Simulation summary

SrAgTeF (P4/nmm), (100) surface, ending in SrAgTeF over SrAgTeF | r2SCAN meta-GGA | outward relaxation of surface Ag atoms relative to the slab center: -0.36 Å | outward relaxation of surface Sr atoms relative to the slab center: -0.26 Å | outward relaxation of surface Te atoms relative to the slab center: 0.20 Å | outward relaxation of surface F atoms relative to the slab center: -0.22 Å
Ti3O5 (C2/m), (20-1) surface, ending in O over Ti2O2, from the bulk band edges | r2SCAN+U | electron affinity (EA): 3.12 eV
BaAgSeF (P4/nmm), neutral Ba vacancy, Ba-rich | r2SCAN meta-GGA | unrelaxed defect formation energy: 7.83 eV | ΔM_tot: 0.0 μ_B
rhombohedral CdIn4P4Se (R3m), Y_{Cd} center, Δμ at the growth limit of lowest defect ΔH_f | r2SCAN+rVV10 with HSE06 band edges | defect formation energy at mid-gap: 0.98 eV